PW91+SOC gives a 2D sheet of MoSe$_{2}$Te$_{6}$W$_{3}$ (remark: doubtful: it includes the strain energy of another functional's geometry) an enthalpy of mixing from the two-dimensional end members W$_{2}$SeTe$_{3}$ and Mo$_{2}$SeTe$_{3}$ of the same structure type of 1.231 meV atom⁻¹.